Computed values

[HSE06 on r2SCAN geometries] a-InGaZnO4 (low density, 5.24 g/cc), O atom (bonded to 2 In and 2 Ga; 3.19 Å from the defect) at an O vacancy (charge +2; the missing O was bonded to 1 In and 2 Ga; nearest metals Ga at 1.9 Å, Ga at 2.2 Å, In at 2.7 Å, Ga at 3.2 Å and Zn at 3.5 Å) (remark: such values missed their lab check; a learned potential made the glass): ¹⁷O QCC (C_Q) = 2.98 MHz